{"formula": "SrPdNiAl5", "sg": "Imm2, orthorhombic", "xc": "PET-OMat-S (machine-learned potential)", "remark": "without LO-TO splitting", "ω_max(Γ) [1/cm]": 412}
{"formula": "KLaSn2O6", "sg": "I-42m, tetragonal", "case": "(001) biaxial strain, ε = -1%", "xc": "r²SCAN", "volume per atom [Å3/atom]": 13.1}
{"formula": "SrAl2ZrO6", "sg": "R32", "xc": "optB88-vdW", "electron effective mass [mₑ]": 1.44}
{"formula": "SnS2O8", "sg": "C2/m, monoclinic", "case": "under an applied pressure of 1 GPa", "xc": "DD-RSH-CAM", "calculated smallest valence-to-conduction band gap at the same k-point [eV]": 7.323}
{"formula": "RuNi2Cu5", "sg": "C2/m, monoclinic", "xc": "SCAN", "spin polarization P close to the Fermi level [%]": -23.79, "maximum local spin moment [μB]": 1.514}
{"formula": "MgMnNi2N", "sg": "P4/mmm, tetragonal", "xc": "MACE-MPA-0 (machine-learned potential)", "shear modulus (VRH average) [GPa]": 62.26, "aggregate Young's modulus Y (VRH) [GPa]": 162.5, "elastic stiffness constant C11 [GPa]": 243.1, "elastic stiffness constant C12 [GPa]": 88.56, "elastic stiffness constant C13 [GPa]": 80.70, "elastic stiffness constant C33 [GPa]": 265.4}
{"formula": "Nb3Mn", "sg": "P4/nmm", "xc": "PET-OMat-S (machine-learned potential)", "remark": "not the ground state; without LO-TO splitting", "ω_max(Γ) [1/cm]": 230}
{"formula": "YSc2BN4", "sg": "Pmmm", "xc": "r²SCAN", "remark": "without LO-TO splitting", "ω_max(Γ) [1/cm]": 740}
{"formula": "Zn5Cu", "sg": "P4/mmm, tetragonal", "case": "at the lattice parameters of Ag5Cu", "xc": "HSE", "calculated Eg [eV]": 0.00}
{"formula": "Cs2AgSnBr5Cl", "sg": "I4mm, tetragonal", "xc": "r²SCAN", "elastic stiffness constant C33 [GPa]": 45.21, "elastic stiffness constant C44 [GPa]": 10.66, "ν_VRH": 0.313, "vL (polycrystal) [km s⁻¹]": 3.067, "S-wave velocity of the polycrystalline material [km s⁻¹]": 1.601, "Debye temperature from elastic constants [K]": 165.0}
{"formula": "CsCl-type CoSi", "sg": "Pm-3m, cubic", "case": "under biaxial strain of -4.5% in the (001) plane, other dimensions fixed", "xc": "GGA-PBEsol", "density of states within about 0.2 eV of the Fermi energy [states/eV per atom]": 0.695, "Fermi-surface average of vF [10⁵ m/s]": 3.195, "spin polarization P close to the Fermi level [%]": -36.51, "maximum local spin moment [μB]": 0.367, "E_strained − E_unstrained [meV atom⁻¹]": 65.89, "avg. in-plane stress (+ = tension) [GPa]": -25.90}
{"formula": "SrPtP6", "sg": "C2/m, monoclinic", "xc": "PET-OMat-S (machine-learned potential)", "lowest ω_opt(Γ) (< 0 if imaginary) [1/cm]": 55.26}